tetragonal ThSiS (I4/mmm), wavelength: 633, thickness: 10 / r²SCAN+rVV10 / minimum plasma frequency over polarization directions: 1.05 eV / optical reflectivity at a wavelength of 633 nm: 37 % / plasmonic quality factor −ε_1/ε_2 at 633 nm: 0.00 / CIE 1976 lightness (L*): 68 / a* (CIE 1976 L*a*b*): -1 / CIE b*: 0.00
trigonal SrNb2O6 (strontium metaniobate) (P-3) / DFT-r2SCAN / ΔE_f: -3.10 eV atom⁻¹